[DD-PBE0 on HSE06 geometries] quartz (SiO₂) [P3₂21, #154], (Sn_Si–C_O) defect complex, charge -1, spin 1/2, about C1 symmetry, nucleus: O with 2 Si at 1.59 to 1.62 Å, 2.76 Å from the atom with the most spin: ¹⁷O Fermi contact term = -4.27 MHz, electron–nuclear dipolar coupling constant T for ¹⁷O (A∥ = A_iso + 2T) = -1.22 MHz, e²qQ/h for ¹⁷O = -5.18 MHz, integrated spin magnetization in the atom's Voronoi volume = 0.007 electrons
[PBE0-D3(BJ)/SMD//B3LYP-D4] reaction in which HF₂⁻ cleaves the Si–O bond of the borosilicate glass model fragment SiF₃-OB(OH)₂ in an aqueous medium, 3 additional explicit water molecules, 1 M etchant, associative mechanism (remark: this method missed its lab check): Gibbs free energy of the reactant complex relative to the separated reactants at 25 °C = 18.8 kJ/mol, G(first intermediate, adduct) − G(separated reactants) at 25 °C = -27.4 kJ/mol, Gibbs free energy of TS2 (Si–O bond formation with H transfer) relative to the separated reactants at 25 °C = -2.4 kJ/mol, relative free energy at 25 °C of the adduct formed as the second intermediate, with the sum of the isolated reactants set to zero = -16.9 kJ/mol, Gibbs free energy change at 25 °C from the separated reactants to the third transition state (2 H transfers) = -13.6 kJ/mol, relative Gibbs energy of intermediate 3 (adduct, 25 °C, separated reactants = 0) = -14.7 kJ/mol
[PBE0-D3(BJ)//ωB97X-D3(BJ)] gas-phase ion-pair formation e⁻ + Cu(acac)(OH2) → Cu(OH2)⁺ + acac⁻ + e⁻, acac: acetylacetonato (remark: not checked against measurements): 0 K thermochemical limit for the reaction = 7.41 eV
[rev-vdW-DF2] CH₃F adsorbed on the clean TiN(100) surface, associative (non-dissociative) adsorption at 0.86 nm⁻² (remark: the same calculation in r2SCAN+rVV10 missed its lab check; the program warned about an electronic state): Ead (negative values indicate attraction to the surface) = -0.39 eV
[rev-vdW-DF2] *SiHF → *SiF + *H on the Co/Si-terminated CoSi(100) facet (remark: not checked against measurements): ΔrE for separately adsorbed species = 0.19 eV
[rev-vdW-DF2] gaseous Hf(C5Me5)(C6H13N2)(Me)2 (C6H13N2 has SMILES CCN=C(C)[N-]CC), from the crystal with space group P212121, 4 formula units per primitive cell: dipole moment μ = 3.62 D, d_avg(Hf–N) = 2.248 Å, d_avg(Hf–C) = 2.432 Å
[r2SCAN ΔSCF on r2SCAN+rVV10 geometries] Ir(111) surface with a 1/4 ML (2×2) oxygen overlayer in fcc hollow sites, C atom (in C2H5; bonded to 2 H and C, and to O of the surface) of reacted GaEt3 (split into C2H5Ga (on Ir and O), C2H5 (on O) and C2H5 (on Ir)), coverage 0.98 × 10¹⁴ cm⁻² (remark: not checked against measurements; other products may be lower): core-level C 1s binding-energy shift (relative to C bonded to 2 H, C and Ga in gaseous GaEt3, after adding the adsorbate-free surface's work function) = 1.60 eV, initial-state part of the C 1s shift (relative to C bonded to 2 H, C and Ga in gaseous GaEt3, after adding the adsorbate-free surface's work function) = 3.24 eV, final-state (screening) part of the C 1s shift (relative to C bonded to 2 H, C and Ga in gaseous GaEt3, after adding the adsorbate-free surface's work function) = -1.64 eV
[HSE06-D3//r2SCAN+rVV10] CH₂F₂ on a Si(100)-(2×1) slab whose dimer atoms each carry one Cl, associative (non-dissociative) adsorption at 0.85 nm⁻² (remark: not checked against measurements): Ead (negative values indicate attraction to the surface) = -0.15 eV
[ωB97M-V//ωB97X-D3(BJ)] gas-phase dissociative electron attachment e⁻ + SiH(NHtBu) → SiH⁻ + NHtBu (remark: not checked against measurements): 0 K thermochemical limit for the reaction = 3.25 eV
[ωB97M(2) with measured sublimation enthalpies and rev-vdW-DF2's formation energy of the solid] reaction NiCp(NO)(g) + 4 SiH3Cl(g) → NiSi2(s) + 2 SiCl2(g) + 2 C2H2(g) + CO(g) + 5 H2(g) + NH3(g) (remark: the same calculation in ωB97M-V missed its lab check): enthalpy change of the reaction at 298 K = 3.64 eV
[transition-state theory on HSE06-D3(BJ)//r2SCAN+rVV10] dimerized Ge(100)-(2×1) surface saturated with one H atom per dimer atom, reaction Ge-H* + SiH3Me → Ge-SiH2Me* + H2 (SiH3Me = methylsilane), lateral cell area 1.28 nm², under 10 Pa of gas (remark: r2SCAN+rVV10 missed its lab check on sticking probabilities; other bonds change too): Arrhenius Ea of the reaction from the adsorbed state at 250 °C = 1.69 eV, common logarithm of the forward reaction rate coefficient (per second, from the adsorbed state) at 250 °C = -4.5, log10 of the rate constant of the reverse reaction in s⁻¹ at 250 °C = -8.2, log10 γ (γ = reaction probability per collision) at 250 °C = -16.9
[PBEsol (partly with r2SCAN force constants) + T-matrix and Boltzmann transport] 3C-SiC [F-43m], Be on C's site, charge +4, Be relaxed off the site, like an interstitial beside a vacancy, no free-carrier scattering (remark: the same calculation in r2SCAN missed its lab check on dopants that give free carriers; the defect's scattering is probably a little low; may not be converged in the phonon mesh; from a small supercell, whose images affect the defect strongly): lattice contribution to the thermal conductivity at 300 K with 1 × 10¹⁷ defects per cm³ = 481 W m⁻¹ K⁻¹, lattice thermal conductivity at 300 K for a defect concentration of 1 × 10¹⁸ cm⁻³ = 466 W m⁻¹ K⁻¹, lattice thermal conductivity at 300 K for a defect concentration of 1 × 10¹⁹ cm⁻³ = 378 W m⁻¹ K⁻¹, lattice contribution to the thermal conductivity at 300 K with 1 × 10²⁰ defects per cm³ = 205 W m⁻¹ K⁻¹, phonon thermal conductivity at 300 K and a defect density of 1 × 10²¹ cm⁻³ = 87.2 W m⁻¹ K⁻¹
[harmonic transition-state theory on RPBE//rev-vdW-DF2] reaction Rh(C2H4)(Cp)* → Rh(Cp)* + C2H4* on Rh(111): log10 of the forward rate constant in s⁻¹ at 200 °C = 7.0, log10 of the forward rate constant in s⁻¹ at 300 °C = 8.0, log10 of the forward rate constant in s⁻¹ at 400 °C = 8.7, log10 kb (s⁻¹ per site, unit coverages) at 300 °C = -0.3
[r2SCAN meta-GGA] N on O's site in amorphous InGaZnO4, at an O site originally bonded to Ga at 1.84 Å, Ga at 1.88 Å, Zn at 2.03 Å, Fermi level at the conduction band minimum, against ½N2 and ½O2 (remark: a learned potential made the glass; not checked against measurements, and a related check on crystals missed; a single hole may be bound too weakly; one site in one model): formation energy in charge state 0 = 4.74 eV
[r2SCAN+rVV10] single Ru adatom on W(110) covered by one pseudomorphic Pt layer (remark: this method missed its lab check on metal adatoms; the added element's arrangement is assumed): adsorption energy relative to the free atom (negative = bound) = -4.229 eV
[r2SCAN meta-GGA] amorphous indium-gallium oxide (1:1 In:Ga), O atom (of a hydroxyl; neighbours Ga at 1.89 Å (which has 4 O), In at 2.30 Å (6 O), In at 2.46 Å (5 O); H at 0.980 Å; 0.98 Å from the defect) at interstitial H (charge -1; as a hydroxyl; nearest metals Ga at 2.4 Å, In at 2.6 Å, In at 2.7 Å, Ga at 2.8 Å and Ga at 2.9 Å) (remark: not checked against measurements; a learned potential made the glass; the structure isn't a minimum in HSE06; metals trap two of the electrons, and in HSE06 such forms are almost never as stable as charge +1; includes a lasting rearrangement of the glass; without the cell's charged background, about 0.2 eV higher per unit of positive charge; with the core hole its sign may differ): initial-state O 1s core-level shift (CLS) from the mean O binding energy in the defect-free film = 1.60 eV, initial-state ΔBE(O 1s) vs. the same atom without the defect = 1.76 eV